First-principles data

* Ti at the Σ13 (431)[-111] symmetric tilt grain boundary in fcc Cu, substituting for Cu, 1.02 solute atoms per nm²: PBEsol + Landauer transport (remark: the same calculation in r2SCAN missed its lab check on pure metals' clean boundaries; may not be converged) specific resistance added to the clean boundary's 0.136 fΩ m², specific resistance 0.276 fΩ m², mean electron reflection probability 24.2 %, Landauer conductance per area 0.8774 ×10¹⁵ S/m²
* Mn occupying Ni sites at a symmetric tilt boundary in CsCl-type NiAl (Σ = 5, boundary plane (310), tilt axis [001]), 3.86 at/nm² of solute: r²SCAN + Landauer transport (remark: this method missed its lab check on pure metals' clean boundaries; what a magnetic solute adds depends strongly on the functional; may not be converged) specific resistance added to the clean boundary's 0.262 fΩ m², specific resistance 0.836 fΩ m², mean electron reflection probability 45.6 %, Landauer conductance per area 0.5448 ×10¹⁵ S/m²
* Zn at the Σ = 9 (221)[1-10] symmetric tilt grain boundary in bcc Mo, on Mo sites, solute coverage 3.36 atoms/nm²: PBEsol + Landauer transport (remark: the same calculation in r2SCAN missed its lab check on pure metals' clean boundaries; may not be converged) specific resistance added to the clean boundary's 0.132 fΩ m², specific resistance 0.978 fΩ m², mean electron reflection probability 54.8 %, Landauer conductance per area 0.5600 ×10¹⁵ S/m²
* Co at the (11-22)[1-100] symmetric tilt grain boundary in hcp Ru, substituting for Ru, 4.23 solute atoms per nm²: LDA + Landauer transport (remark: the same calculation in r2SCAN missed its lab check on pure metals' clean boundaries; the functionals differ widely on the added resistance; what a magnetic solute adds depends strongly on the functional; the functionals differ on the solute's moment; may not be converged; its magnetic state is unsure) specific resistance added to the clean boundary's 0.049 fΩ m², specific resistance 0.439 fΩ m², mean electron reflection probability 42.4 %, Landauer conductance per area 0.9660 ×10¹⁵ S/m²
* Cl segregated at the fcc Rh Σ5 (310)[001] symmetric tilt GB, on Rh sites, solute coverage 4.38 atoms/nm²: LAK + Landauer transport (remark: the same calculation in r2SCAN missed its lab check on pure metals' clean boundaries; the solute changed the boundary's structure; the functionals differ widely on the added resistance; may not be converged) specific resistance added to the clean boundary's 0.117 fΩ m², specific resistance 0.620 fΩ m², mean electron reflection probability 59.6 %, Landauer conductance per area 0.9623 ×10¹⁵ S/m²